Compound & System & Method & Remark & Length of the O atom's shortest bond, to Ta [Å] & Bader charge of the O atom [e] \\
\hline
O_N substitution in the TaN(001)/amorphous HfO$_{2}$/TaN(001) sandwich containing 4.8 extra O per nm² & in the electrode, 4.4 Å from interface 1, coordinated by 6 Ta, 8.0×10¹³ cm⁻² & r2SCAN & one site in one model & 2.33 & -1.43 \\